Simulation summary

CdCl2, ultrathin sheet, bilayer, 180° twist, Cl on top of Cd by LDA -> calculated smallest direct gap 3.675 eV
ordered In0.5Ga0.5S, ultrathin sheet, bilayer, 180° twist, S on top of Ga by GGA-PBE -> calculated smallest direct gap 1.395 eV